ZnSiN2 (R-3m); PBE+D3(BJ); directionally averaged hole effective mass (harmonic mean): 0.661 m₀; Voigt–Reuss–Hill shear modulus: 149.0 GPa; aggregate Young's modulus Y (VRH): 374.6 GPa; elastic modulus C11: 563.1 GPa; elastic modulus C12: 123.3 GPa
GaB4N3P2 (R3m); GFN1-xTB (tight binding); directionally averaged hole effective mass (harmonic mean): 0.394 m₀; Voigt–Reuss–Hill shear modulus: 113.3 GPa; aggregate Young's modulus Y (VRH): 283.8 GPa; elastic modulus C11: 314.1 GPa; elastic modulus C12: 127.6 GPa
Ba2TiSnO6 (P4/mmm), under biaxial strain of +2% in the (110) plane; SCAN; directionally averaged hole effective mass (harmonic mean): 1.205 m₀
γ-P3N5, under biaxial strain of +2.4% in the (001) plane; revTPSS; directionally averaged hole effective mass (harmonic mean): 0.948 m₀
Sr2PbZrO6 (Fm-3m); WC; directionally averaged hole effective mass (harmonic mean): 1.298 m₀
Mg2CdZnS4 (I-42m); DFT (PBE); directionally averaged hole effective mass (harmonic mean): 0.508 m₀; Voigt–Reuss–Hill shear modulus: 21.60 GPa; aggregate Young's modulus Y (VRH): 57.69 GPa; elastic modulus C11: 76.26 GPa; elastic modulus C12: 50.63 GPa
NaBiTi2O6 (R3), under 4 GPa pressure; GLLB-SC; directionally averaged hole effective mass (harmonic mean): 1.895 m₀
Cs3BrI2 (C2/m); DFT (PBEsol); directionally averaged hole effective mass (harmonic mean): 1.070 m₀
Ge3Hf3N8 (P-6), (0001) plane strained biaxially by -3%, remaining dimensions unchanged; DFT (PBE); directionally averaged hole effective mass (harmonic mean): 1.428 m₀; total energy per atom referenced to zero strain: 25.55 meV/atom; mean in-plane normal stress in the tension-positive convention: -8.405 GPa
Sr2HfTiO6 (I4/m); DFT (PBE) (remark: doubtful); directionally averaged hole effective mass (harmonic mean): 1.912 m₀
InAlO3 (P63/mmc); r2SCAN meta-GGA; directionally averaged hole effective mass (harmonic mean): 1.484 m₀
Cd4SSeTe2 (Pm), under 2 GPa pressure; DFT (PBE); directionally averaged hole effective mass (harmonic mean): 0.448 m₀